We ran PBEsol on HSE06 geometries on the scandium–germanium complex (Sc_Al–Ge_Al) in wurtzite AlN (charge 0, spin 1/2, about C1 symmetry, nucleus: Al with 4 N at 1.87 to 1.90 Å, 3.17 Å from the atom with the most spin) (remark: this charge is never the stable one; the isotropic part lacks core polarization) and found that its ²⁷Al Fermi contact coupling A_iso is 22.0 MHz and its ²⁷Al anisotropic hyperfine constant b (A∥ = a + 2b) is 1.35 MHz.